Calculated properties

formula & space group & case & functional & remark & result \\
\hline
AgBC₄N₄ & P4̄3m, No. 215 & Pt-on-Ag substitution, sublattice concentration 1/4 & HSEsol & doubtful & theoretical maximum bandgap in the neighbourhood of the Fermi energy 2.834 eV \\
ordered CsCl₀.₇₅Br₀.₂₅ & I4/mmm, No. 139 & (100) surface plane, d_slab = 7.0 Å & r2SCAN & - & specific surface energy 0.1 J/m² \\
Mg₂Cd₄S₅Se & Cm, No. 8 & - & r2SCAN+rVV10 & - & theoretical maximum bandgap in the neighbourhood of the Fermi energy 2.124 eV; theoretical energy separation between the highest filled and lowest empty states 2.124 eV \\
intermetallic WFeCo₂ & P4/mmm, No. 123 & Mn-on-Fe substitution, sublattice concentration 1/8 & r2SCAN & doubtful: the cells may be in different spin or electronic states, so their differences needn't come from the stated change & substitutional energy -2.3 eV \\